First-principles data

Crystal	Space group	Case	Functional	Remark	Result
bare (-111) surface of monoclinic HfO2	-	Cl atom (bonded to B, and to Hf of the surface; one of 2 alike) of intact adsorbed BCl3, θ = 0.76 nm⁻²	PBEsol ΔSCF on r2SCAN+rVV10 geometries	its lab check passed, but had no case like this	EB(Cl 2p3/2) (adsorbate-free surface E_vac = 0, calibrated to one experimental line) 204.21 eV
β-Si3N4(0001) (6.0 NH2/nm², 6.0 NH/nm²)	-	Cl atom (in BClH2N; bonded to B) of the adsorbed product of the step N-BCl2* + NH3 → N-BCl(NH2)* + HCl (earlier: BCl3 binds at N-H and loses Cl as HCl), θ = 0.67 nm⁻²	HSE06 ΔSCF on r2SCAN+rVV10 geometries	not checked against measurements; the product may have lower forms	Cl 2p3/2 XPS chemical shift referenced to the Cl atom bonded to B in the free BCl3 molecule -3.25 eV
InGaZnO4 quenched into the amorphous state at 270 K ps⁻¹	-	O atom (neighbours Ga at 1.93 Å (which has 4 O), Ga at 2.00 Å (6 O), In at 2.23 Å (5 O), In at 2.55 Å (5 O); 2.48 Å from the defect) at an O vacancy (charge 0; the missing O was bonded to 1 In, 1 Ga and 2 Zn; nearest metals Zn at 1.8 Å, Ga at 1.9 Å, In at 2.0 Å, Zn at 2.5 Å and Zn at 3.7 Å), broadened by 1 eV, energy scale aligned to the experimental peak of ZnO	r2SCAN with half a core hole	such values missed their lab check; a learned potential made the glass	photon energy at which the O K-edge absorption cross section first reaches 0.25 Mb 530.72 eV; normalized first moment of the O K-edge XAS spectrum over 528–548 eV 538.69 eV; oxygen K-edge absorption peak energy (1st of 3 peaks) 533.6 eV; energy of the 2nd of 3 maxima in the oxygen K-edge X-ray absorption spectrum 537.6 eV; oxygen K-edge NEXAFS peak position (3rd peak out of 3) 539.4 eV
OH-terminated amorphous Ta2O5 (4.7 OH nm⁻²)	-	reaction [C6H5N]H* + Ru(EtCp)2 → [C6H5N]Ru(EtCp)* + EtCpH (Ru(EtCp)2 = bis(ethylcyclopentadienyl)ruthenium) at a full inhibitor layer of aniline (bound by aniline + OH* → C6H6N* + H2O; 3.9 per nm²), supercell area 1.27 nm², p_gas = 10 Pa	transition-state theory on ωB97M-V//r2SCAN+rVV10	not checked against measurements; a higher saddle may lie on the way; a spectator ligand has slipped on or left its metal; an unconfirmed saddle; one patch of a glass that a learned potential made; the separated products may be too high; the slab has a lower form; with estimated vibrations	log10(net TOF / s⁻¹) at 150 °C, without competing reactions -43.9; log10(net TOF / s⁻¹) at 250 °C, without competing reactions -36.0; log10(net TOF / s⁻¹) at 350 °C, without competing reactions -30.6
H2 adsorbed on Mo(110) precovered with 1.7 (Cp) per nm²	-	1.75 nm² cell	optB88-vdW//rev-vdW-DF2	the same calculation in rev-vdW-DF2 missed its lab check on clean surfaces	adsorption energy E_ads (negative = bound) -0.33 eV
Si–H bond oxidation in Si(OH)3-H by aqueous HO2⁻	-	3 additional explicit water molecules, 1 M etchant, stepwise oxidation	PBE0-D3(BJ)/SMD//B3LYP-D4	this method missed its lab check; the change with temperature is unreliable	log10(k_Eyring/s⁻¹) per bond at 80 °C with 1 mol/L etchant 4.8
α-cristobalite SiO2(101) with 4.9 single silanols per nm²	-	band of the wag of CH2 bonded to two C (one mode per cell) at the reacting site after the step O-H* + Si(nPr)(OMe)3 → O-Si(nPr)(OMe)2* + MeOH, 1.6 nm² cell	rev-vdW-DF2	such values missed their lab check in r2SCAN+rVV10; the product may have lower forms	harm. freq. 1323 cm-1
CH3CHCH2 on the (10-15) surface of ruthenium	-	-	optB88-vdW//rev-vdW-DF2	the same calculation in rev-vdW-DF2 missed its lab check on binding energies	ΔG of adsorption at 200 °C and a pressure of 10 Pa, harmonic adsorbate model -0.52 eV; ΔG of adsorption at 300 °C and a pressure of 10 Pa, harmonic adsorbate model -0.27 eV; ΔG of adsorption at 400 °C and a pressure of 10 Pa, harmonic adsorbate model -0.01 eV
H-terminated Si(001)-(2×1)	-	reaction H* + H* → H2(g) (recombinative desorption; both atoms leave one Si atom) with both atoms from the first of two neighbouring top atoms that aren't dimerised (SiH-H and GeH-H), surface supercell of 2.36 nm²	rev-vdW-DF2//r2SCAN+rVV10	r2SCAN+rVV10 missed its lab check on barriers	reaction barrier 1.85 eV; reverse activation energy from the adsorbed products 0.22 eV
aqueous conversion of [In(C6H5N3)(H2O)5]³⁺ (octahedral, singlet, ligand bound by 1 ring N, protonated at ring N) to [In(C6H5N3)(H2O)6]³⁺ (pentagonal bipyramidal, singlet, ligand bound by 1 ring N, protonated at ring N)	-	balanced by liquid water; ligand, in any protonation state: benzotriazole	r2SCAN-D4/SMD//B3LYP-D4 with no outer waters	not checked against measurements	standard-state Gibbs free energy change (25 °C) 14.5 kJ/mol
Si2H6* → 2 SiH3* on Si-terminated Mo3Si(110)	-	-	RPBE//rev-vdW-DF2	not checked against measurements; an adsorbate has partly split	ΔE_rxn (species adsorbed separately) -0.65 eV
clean (0001) facet of α-Al2O3	-	reaction Al(OCH3)3* + 3 H* (on O) → Al vacancy holding 3 H + Al(OCH3)3(g) at a top Al atom (originally bonded to 3 O), cell area 1.37 nm²	RPBE//r2SCAN+rVV10	not checked against measurements	ΔE_des of the etch product 4.31 eV
the gas-phase dissociative electron attachment e⁻ + Mo(MeCp)(NO) → Mo(MeCp)⁻ + NO	-	-	PBE0-D3(BJ)//ωB97X-D3(BJ)	not checked against measurements; a ground state's spin is unsure	0 K thermochemical limit for the reaction 2.63 eV
bare W(110) versus amorphous Si3N4 with 4.3 NH2 and 4.3 NH per nm²	-	initial uptake of HfI4 after the inhibitor 3-hexyne (100 Pa; a layer with a one-molecule gap in each cell wherever it stays), precursor at 10 Pa	transition-state theory on rev-vdW-DF2//r2SCAN+rVV10 (no better than guessing on published processes)	this method missed its lab check on sticking probabilities; first steps on ideal surfaces, not a film's selectivity; one patch of a glass that a learned potential made; the limits are for a further step that takes 1 s or no time; the slab has a lower form; this approach missed its lab check on selectivity; uptake on Si3N4 may be too high; uptake on W(110) may be too high	lower bound on the base-10 logarithm of the uptake rate on W(110) relative to Si3N4 at 350 °C -1.4; upper bound of log_10(r_W(110)/r_Si3N4), r = uptake rate, at 350 °C 0.0
monoclinic HfO2(010) slab contacted on both sides by TiN(001), with a surplus of 3.7 O atoms nm⁻²	-	Ti atom (bonded to 5 N at 1.94 to 2.15 Å; 2.3 Å from the defect's centre; in the electrode's outer plane) at an O vacancy (2.0 Å into the monoclinic HfO2(010) from the electrode's outer plane) in a stack	r2SCAN ΔSCF	atoms' shifts narrowly missed their lab check; one small model of the interface; a lower structure may be missing	ΔBE (Ti 2p, same atom, with defect minus without) -0.59 eV
the reaction CH3CH(O)CH2N(CH2)CH2* → CH3CH(O)CH2NCH2* + CH2* on Ni-terminated δ-Ni2Si(100) (axes b < a < c)	-	-	harmonic transition-state theory on rev-vdW-DF2	this method missed its lab check on barriers	200 °C forward rate constant, log10(k/s⁻¹) 0.4; 300 °C forward rate constant, log10(k/s⁻¹) 2.7; 400 °C forward rate constant, log10(k/s⁻¹) 4.3; log10 of the site-normalized backward rate constant in s⁻¹ at unit coverages, 300 °C 3.1
hexagonal GaN	-	scandium substituting for gallium paired with a hydrogen interstitial defect, charge -1, Cs symmetry, local vibrational mode: the 2nd highest of 4	r²SCAN	-	harm. freq. 1372 cm-1; wavenumber ν̃ in the harmonic approximation for ²H on the defect's H site 996 cm-1
amorphous ZrO2 between TiN(001) electrodes with 5.2 more O per nm²	-	O atom (bonded to 2 Ti at 1.92 to 2.09 Å and 1 Zr at 2.03 Å; 2.5 Å from the defect's centre; 1.8 Å into the amorphous ZrO2 from the electrode's outer plane) at interstitial O (1.7 Å into the amorphous ZrO2 from the electrode's outer plane) in a stack	r2SCAN ΔSCF	atoms' shifts narrowly missed their lab check; one small model of the interface; includes a wider rearrangement of the stack; atoms move off their sites; the oxide's binding energies are probably too high	EB(O 1s) relative to EF, calibrated to one measured peak 529.56 eV
Cu-on-Ga substitutional defect near the amorphous Al2O3/amorphous InGaZnO4 heterointerface	-	distance from interface 1 into the amorphous InGaZnO4: 1.9 Å	r²SCAN	one site in one model; a metastable level in HSE06; the glass itself may hold the carrier; includes a wider rearrangement of the stack; its depth differs with its charge; the same calculation in HSE06 missed its lab check	Fermi level above the amorphous InGaZnO4 VBM at which charge states +2 and +1 have equal formation energy 0.97 eV
slab model of the orthorhombic Pca21 ZrO2 (101) surface (free-standing, 8 cation layers)	-	polarized along c, with NH2⁻ and H⁺ bound to the positive and negative surfaces respectively, each at a coverage of 1 per 37 Å²	r2SCAN on r2SCAN+rVV10 geometries	not checked against measurements	surface energy (mean of both faces, relative to the crystal and free NH3 at 0 K) 1.36 J/m^2; energy measured from the monoclinic (P21/c) bulk and a reservoir of free NH3 at 0 K 443.5 meV per cation; total energy of the corresponding bulk phase relative to the bulk m-phase (P21/c) 50.0 meV per cation; energy of reaction of the pristine film with NH3, per charge pair formed on its faces (negative if exothermic) -2.503 eV
monoclinic Ga2O3 (β phase, C2/m) with a substitutional H density of 9.5×10²⁰/cm³ (1.67% of the O lattice sites)	-	periodic supercell, dopant charge state q = 0, site next to 3 Ga (1 on tetrahedral sites), undoped r2SCAN cell parameters, site point group m, SOC not included	LAK on r2SCAN geometries	the same calculation in HSE06 missed its lab check; another form is close in energy, and other methods may prefer it	theoretical host band gap change from the same number of free electrons alone (jellium countercharge, no dopant atoms) -0.005 eV; optical bandgap increase of the undoped host with as many excess electrons in a homogeneous neutralizing background 1.024 eV; electron effective mass from the plasma frequency (undoped host in jellium, same n) 0.427 m_e; unscreened ħω_p (undoped host, same electron count, jellium background) 1.75 eV
CaPd2Si2	I4/mmm, No. 139	r2SCAN-relaxed structure	r2SCAN + Boltzmann transport with a constant relaxation time	this method missed its lab check on Hall coefficients for a constant mean free path; a component's sign depends on the scattering that is assumed	normal Hall coefficient at 295 K (low field along a, negative for n-type conduction) 1.13 ×10⁻¹⁰ m³/C; ordinary part of the weak-field Hall coefficient at 295 K for H//c (RH < 0 if electron-like) -0.320 ×10⁻¹⁰ m³/C; directional mean of the ordinary Hall coefficient for ωcτ ≪ 1 at 295 K (RH < 0 for electrons) 0.649 ×10⁻¹⁰ m³/C
reaction 5 TaF5(g) + 37/4 SiCl4(g) + 37/2 H2(g) → Ta5Si3(s) + 25/4 SiF4(g) + 37 HCl(g)	-	-	ωB97M(2) with measured sublimation enthalpies and rev-vdW-DF2's formation energy of the solid	the same calculation in ωB97M-V missed its lab check	enthalpy change of the reaction at 298 K 16.51 eV
F interstitial in 5:1:3 (In:Ga:Zn) amorphous In-Ga-Zn oxide	-	site where it relaxes to a fluoride ion in the -1 charge state, d(F–Zn) = 2.02 Å, d(F–In) = 2.33, 2.38 Å, EF = EC, μ_F = ½E(F2)	HISS	a learned potential made the glass; not checked against measurements; one site in one model	formation energy in charge state -1 -3.51 eV
the gas-phase dissociative electron attachment e⁻ + NH2Cl → NHCl⁻ + H	-	-	CCSD(T)//ωB97X-D3(BJ)	not checked against measurements	0 K thermochemical limit for the reaction 2.62 eV
pair of neutral Ar and I atoms in vacuum	-	lowest-energy state found, with respect to the isolated atoms	scalar-relativistic MP2	not checked against measurements	pair interaction energy at an interatomic distance of 2.6 Å 0.691 eV; pair interaction energy at an interatomic distance of 2.8 Å 0.311 eV; pair interaction energy at an interatomic distance of 3 Å 0.122 eV; pair interaction energy at an interatomic distance of 3.25 Å 0.017 eV; pair interaction energy at an interatomic distance of 3.5 Å -0.019 eV
amorphous indium gallium zinc oxide with an atomic ratio of In:Ga:Zn = 3:1:2	-	O atom (bonded to 1 In, 1 Ga and 1 Zn at 1.82 to 2.26 Å), defect-free quenched configuration #2	LAK on r2SCAN geometries	such values missed their lab check; a learned potential made the glass	C_Q (e²qQ/h) of ¹⁷O 3.70 MHz
Al(Me-amd) adsorbed on Rh(111)	-	Me-amd: N,N'-dimethylacetamidinate	rev-vdW-DF2	-	adsorbate net charge from Bader charge analysis 1.27 e; change in work function due to adsorption of one adsorbate per 1.01 nm² -1.60 eV; harmonic ν_max of the adsorbate 3053 cm-1
the gas-phase reaction AlH2(iPr) → AlH3 + propene	-	-	r2SCAN-D4//PBE0-D3(BJ)	not checked against measurements	heat of reaction at 298 K (ΔH, negative if exothermic) 102.7 kJ/mol
the gas-phase reaction Al(N(CH3)2)Br2 → Al(N(CH3)2)Br + Br	-	-	PBE0-D3(BJ)	not checked against measurements	ΔH_rxn at 298 K 412.3 kJ/mol; ΔS_rxn (298 K, 1 bar) 141 J/(mol K)
the reaction Ta(HBr)NBr4* → TaNBr4* + HBr* on N-terminated ε-TaN(10-11)	-	-	r2SCAN+rVV10//rev-vdW-DF2	the same calculation in rev-vdW-DF2 missed its lab check; the barrier may be too low, as DFT didn't follow the whole path	forward activation barrier from the adsorbed reactant 0.11 eV
the reaction Al(CH2CHCH2)(C2H5)2* → Al(C2H5)2* + CH2CHCH2* on Al/Co-terminated CoAl(110)	-	-	harmonic transition-state theory on optB88-vdW//rev-vdW-DF2	the same calculation in rev-vdW-DF2 missed its lab check on barriers; a bond is so stretched that an adsorbate may be little more than its pieces; the saddle has no imaginary mode on a rigid slab	200 °C forward rate constant, log10(k/s⁻¹) 11.1; 300 °C forward rate constant, log10(k/s⁻¹) 11.4; 400 °C forward rate constant, log10(k/s⁻¹) 11.6